DFT results

## ScHf$_{3}$Te$_{8}$ in R$\bar{3}$m
r2SCAN+rVV10 results
shortest Hf–Te bond length: 2.87 Å
shortest Sc–Te bond length: 2.90 Å